Calculated properties

LAK ΔSCF on r2SCAN geometries gives a Hf atom (bonded to 7 O at 2.05 to 2.40 Å and 1 F at 2.69 Å; bonded to the added F; 3.2 Å into the monoclinic HfO2(010) from the electrode's outer plane) at interstitial F (0.6 Å outside the electrode's outer plane) in a stack of TiN(001)/m-HfO$_{2}$(010)/TiN(001) stack with 7.5 extra O atoms per nm² (remark: atoms' shifts narrowly missed their lab check; one small model of the interface; includes a wider rearrangement of the stack; atoms move off their sites; the oxide's binding energies are probably too high) a Hf 4f chemical shift with respect to HfF$_{4}$ vapour (solid's binding energy from the Fermi level, vapour's from the vacuum level) of -8.66 eV.